Simulation summary

Task: estimate the r²SCAN result for K9Mn2As2F7 (space group No. 139).
Answer: magnetic moment 0.00 Bohr magnetons per atom

Task: estimate the r²SCAN+rVV10 result for 1T-NiTe2.
Answer: magnetic moment 0.00 Bohr magnetons per atom